| Crystal | Symmetry | Theory | Resistivity–mean free path product along the worst axis [×10⁻¹⁶ Ω m²] |
|---|---|---|---|
| ScTi2N2 | Immm | r2SCAN | 13.8 |